Computed values

We ran optB88-vdW on ordered In<sub>0.75</sub>Al<sub>0.25</sub>Bi in R3m (on the lattice of In3AlSb4) and found that its calculated band gap is 0.0 eV.

When In$_2$SnSTe$_2$ in P3m1, No. 156 is calculated with SOGGA11, the calculated band gap is 0.0 eV.

We ran HSE06 on SrThCl$_6$ in R$\bar{3}$, No. 148 and found that its calculated band gap is 6.6 eV.

When RbP3 in I4/mcm is calculated with HSE06, the calculated band gap is 1.9 eV.

When Ti$_8$Fe$_3$Ni in P422, No. 89 is calculated with r²SCAN, the calculated band gap is 0.0 eV.

When Cd$_4$Cu in I4/mmm, No. 139 is calculated with HSE12, the calculated band gap is 0.0 eV.

When MgCdZnSe3 in P1 is calculated with DD-RSH-CAM, the calculated band gap is 3.0 eV.

We ran DD-r²SCANH on orthorhombic indium vanadate and found that its calculated band gap is 5.9 eV.